the Al-terminated θ-CuAl2(110) / 8.2 H atoms per nm² / Al2-terminated θ-CuAl2(110) junction, listed from the bottom up, close-packed rows parallel
functional: r2SCAN
remark: an idealized interface
minimum H–Al separation: 1.63 Å
minimum H–Cu separation: 3.16 Å

interstitial H at the L1_2 Al$_{3}$Sc Σ5 (210)[001] symmetric tilt grain boundary, 2.68 solute atoms per nm²
functional: r2SCAN
minimum H–Al separation: 1.78 Å
minimum H–Sc separation: 2.03 Å
additional expansion perpendicular to the boundary plane vs. the clean boundary: 0.02 Å

NbAl3 (I4/mmm), H migration by the interstitial mechanism, at the highest saddle for diffusion in three dimensions, H next to 2 Al
functional: r2SCAN
d$_{min}$(H-Al): 1.67 Å
separation of the hydrogen atom from the closest ideal H-neighboring aluminum lattice site: 1.44 Å
hydrogen hopping distance: 1.84 Å

TiAl (P4/mmm), migration of the H interstitial, at the highest saddle for diffusion within the (001) plane, H next to 1 Al and 2 Ti
functional: r2SCAN
remark: run without spin, though r2SCAN would give the crystal moments
d$_{min}$(H-Al): 1.71 Å
d$_{min}$(H-Ti): 1.73 Å
separation of the hydrogen atom from the closest ideal H-neighboring aluminum lattice site: 1.59 Å
hydrogen hopping distance: 1.68 Å